1. the reaction Rh(EtCp)(cod)* → Rh(cyclo[CH2CH2CHCHCH2CHCHCH])(EtCp)* + H* on Rh(111) precovered with 10.2 H per nm², 1.57 nm² cell, cod: 1,5-cyclooctadiene: rev-vdW-DF2 (remark: this method missed its lab check on clean surfaces' barriers; any barrier to entering the layer is left out) Ea,app (from the gas-phase reactant) -0.83 eV
2. the reaction Ru(acac)2(CO)2* → Ru(CH3C(O)CHC(CH2)O)(acac)(CO)2* + H* on Ru(0001) precovered with 5.7 CO per nm², 1.59 nm² cell, acac: acetylacetonate: RPBE//rev-vdW-DF2 (remark: any barrier to entering the layer is left out) Ea,app (from the gas-phase reactant) 2.07 eV
3. H abstraction, Mo((CH3)3CN)2(N(CH3)2)2(ads) → Mo((CH3)3CN)2(CH3NCH2)(N(CH3)2)(ads) + H(ads), on Mo(321) with 7.8 O atoms/nm² preadsorbed, supercell area of 1.67 nm²: rev-vdW-DF2 (remark: this method missed its lab check on clean surfaces' barriers; the layer rearranges into a higher form than its reference, and a lower one may exist) Ea,app (from the gas-phase reactant) -1.81 eV
4. the reaction SiH2I2* → SiHI2* + H* on Si-terminated TaSi2(10-12) precovered with 17.7 Ta per nm², 1.53 nm² cell: r²SCAN+rVV10//rev-vdW-DF2 (remark: the same calculation in rev-vdW-DF2 missed its lab check on clean surfaces' barriers; the layer has a lower arrangement that the search missed; the surface itself rearranges; only an estimate, as no saddle converged; a reactant or product has no intact minimum) Ea,app (from the gas-phase reactant) -1.07 eV
5. surface step CpAlH2(a) → CpAlH(a) + H(a) on a RuAl(110) slab terminated by both Al and Ru: r²SCAN+rVV10//rev-vdW-DF2 (remark: the same calculation in rev-vdW-DF2 missed its lab check; the slab's lower magnetic state isn't used; the top lies below the separated reactants or products) Ea,app (from the gas-phase reactant) -4.74 eV
6. surface reaction Si3H8(a) → SiH3SiH2(a) + SiH3(a) on Si-terminated NbSi2(10-12) with Cl preadsorbed at 9.1 atoms nm⁻², supercell area of 1.53 nm²: RPBE//rev-vdW-DF2 (remark: the layer has a lower arrangement that the search missed; the surface itself rearranges; the layer rearranges into a higher form than its reference, and a lower one may exist; the search may have missed a lower arrangement of the layer; may include a further rebuilding of the surface; getting through the layer probably has a higher barrier; only an estimate, as no saddle converged) Ea,app (from the gas-phase reactant) 2.87 eV
7. reaction Ir(C2H4)2(acac)* → Ir(CH3C(O)CC(CH3)O)(C2H4)2* + H* on Ir(211) precovered with 2.2 B per nm², 1.82 nm² cell, acac: acetylacetonate: RPBE//rev-vdW-DF2 Ea,app (from the gas-phase reactant) 0.29 eV, coverage-induced shift of the transition-state energy from its clean-surface value, both relative to the gas phase 0.19 eV
8. reaction Ti(N(CH3)2)3(Cp)* → Ti(cyclo[CCHCHCHCH])(N(CH3)2)3* + H* on Si-terminated C54-TiSi2(111) precovered with 17.6 Ti per nm², supercell area of 1.82 nm²: RPBE//rev-vdW-DF2 (remark: the program warned about an electronic state) Ea,app (from the gas-phase reactant) -0.82 eV
9. reaction Ni(tmeda)Cl2* → Ni(tmeda)Cl* + Cl* on Ni/Si-terminated NiSi(111) precovered with 2.6 N(CH3)2 per nm², 1.54 nm² cell, tmeda: tetramethylethylenediamine: r²SCAN+rVV10//rev-vdW-DF2 (remark: the same calculation in rev-vdW-DF2 missed its lab check on clean surfaces' barriers; the barrier may be too high, as the path starts above the reactants' lowest state; any barrier to entering the layer is left out; may be bound too weakly, as this method favours another spin) Ea,app (from the gas-phase reactant) -0.14 eV
10. NiCl2* dissociation into NiCl* and Cl* on Si-terminated NiSi2(111) with 7.8 preadsorbed H atoms per nm², supercell area of 1.15 nm²: RPBE//rev-vdW-DF2 (remark: the layer rearranges into a higher form than its reference, and a lower one may exist) Ea,app (from the gas-phase reactant) -0.93 eV, coverage-induced shift of the transition-state energy from its clean-surface value, both relative to the gas phase 1.25 eV
11. reaction Cu(hfac)(cod)* → Cu(cyclo[CH2CH2CHCHCH2CHCHCH])(hfac)* + H* on Al-terminated θ-CuAl2(001) precovered with 21.9 Cu per nm², 1.83 nm² cell, cod: 1,5-cyclooctadiene, hfac: hexafluoroacetylacetonate: rev-vdW-DF2 (remark: this method missed its lab check on clean surfaces' barriers; the barrier may be far too high, as the path may not begin at the reactant's lowest pose; counts from the reactant's rearranged layer; the top may be too high, as its layer is in a higher form than the reactant's; the layer is metastable) Ea,app (from the gas-phase reactant) -1.03 eV
12. surface Al(CH3)2Cl splitting into Al(CH3)Cl and CH3, all adsorbed, on Al/Co-terminated CoAl(110) precovered with 3.3 PF3 per nm², supercell area of 0.91 nm²: optB88-vdW//rev-vdW-DF2 (remark: the same calculation in rev-vdW-DF2 missed its lab check on clean surfaces' barriers) Ea,app (from the gas-phase reactant) -1.09 eV, coverage-induced shift of the transition-state energy from its clean-surface value, both relative to the gas phase 0.19 eV
13. Si2H6(ads) → SiH3SiH2(ads) + H(ads) on Si-terminated CoSi2(111) at a Cp precoverage of 2.7 nm⁻², supercell area of 1.49 nm²: RPBE//rev-vdW-DF2 (remark: the barrier may be far too high, as the path may not begin at the reactant's lowest pose; the layer rearranges into a higher form than its reference, and a lower one may exist; the search may have missed a lower arrangement of the layer; DFT didn't follow the whole path) Ea,app (from the gas-phase reactant) 0.93 eV
14. SiCl4* dissociation to SiCl3* + Cl* on the (112) face of Si-terminated tetragonal MoSi2 carrying 4.0 N(CH3)2 per nm², supercell area of 1.24 nm²: RPBE//rev-vdW-DF2 (remark: the barrier may be too low, as DFT didn't follow the whole path) Ea,app (from the gas-phase reactant) 1.46 eV
15. dissociation Si3H8* → SiH3SiH2SiH2* + H* on the mixed Ru/Si-terminated RuSi(110) surface (CsCl structure) precovered with 3.1 PF3 per nm², supercell area of 0.97 nm²: rev-vdW-DF2 (remark: this method missed its lab check on clean surfaces' barriers; the top lies below the separated reactants or products) Ea,app (from the gas-phase reactant) -2.30 eV, coverage-induced shift of the transition-state energy from its clean-surface value, both relative to the gas phase 0.83 eV
16. the reaction NiCl2* → NiCl* + Cl* on Al/Ni-terminated NiAl(110) precovered with 22.4 Ni per nm², 0.94 nm² cell: rev-vdW-DF2 (remark: this method missed its lab check on clean surfaces' barriers; the saddle has no imaginary mode on a rigid slab; the surface itself rearranges; the program warned about an electronic state; the layer rearranges into a higher form than its reference, and a lower one may exist; the saddle is mainly another motion than the bond's breaking) Ea,app (from the gas-phase reactant) -3.75 eV, coverage-induced shift of the transition-state energy from its clean-surface value, both relative to the gas phase -0.88 eV
17. reaction Al(C2H5)2(Cp)* → Al(C2H5)2* + (Cp)* on Al-terminated Ni2Al3(10-11): RPBE//rev-vdW-DF2 (remark: the barrier may be too low, as DFT didn't follow the whole path) Ea,app (from the gas-phase reactant) -0.14 eV
18. reaction SiH4* → SiH3* + H* on Si-terminated IrSi(011) (axes b < a < c) precovered with 4.4 PF3 per nm², supercell area of 1.57 nm²: RPBE//rev-vdW-DF2 (remark: the saddle is mainly another motion than the bond's breaking) Ea,app (from the gas-phase reactant) 0.73 eV
19. reaction AlH3(N(CH3)3)* → AlH3* + N(CH3)3* on Al/Ir-terminated IrAl(110) precovered with 2.9 CH2CHCH2 per nm², supercell area of 1.02 nm²: r²SCAN+rVV10//rev-vdW-DF2 (remark: the same calculation in rev-vdW-DF2 missed its lab check on clean surfaces' barriers; the barrier may be far too high, as the path may not begin at the reactant's lowest pose; only an estimate, as no saddle converged) Ea,app (from the gas-phase reactant) -2.73 eV, coverage-induced shift of the transition-state energy from its clean-surface value, both relative to the gas phase 0.50 eV
20. reaction Co(tmeda)Cl2* → CoCl2* + tmeda* on Co/Si-terminated CoSi(100) precovered with 6.4 Cl per nm², 1.56 nm² cell, tmeda: tetramethylethylenediamine: RPBE//rev-vdW-DF2 (remark: the barrier may be far too high, as the path may not begin at the reactant's lowest pose; any barrier to entering the layer is left out; only an estimate, as no saddle converged) Ea,app (from the gas-phase reactant) 2.07 eV
21. reaction Al(CH3)2Cl* → Al(CH3)2* + Cl* on Al-terminated γ-TiAl(110) precovered with 6.6 I per nm², supercell area of 1.37 nm²: rev-vdW-DF2 (remark: this method missed its lab check on clean surfaces' barriers; the surface itself rearranges; the layer rearranges into a higher form than its reference, and a lower one may exist; may include a further rebuilding of the surface; any barrier to entering the layer is left out) Ea,app (from the gas-phase reactant) -0.18 eV
22. dissociation Rh(CH2CHCH2)(CO)2* → Rh(CH2CHCH2)(CO)* + CO* on the Si-terminated RhSi(011) surface (MnP structure, axis setting b < a < c) precovered with 12.6 Si atoms per nm², supercell area of 1.58 nm²: rev-vdW-DF2 (remark: this method missed its lab check on clean surfaces' barriers; the barrier may be too high, as the path starts above the reactants' lowest state; the search may have missed a lower arrangement of the layer) Ea,app (from the gas-phase reactant) -1.00 eV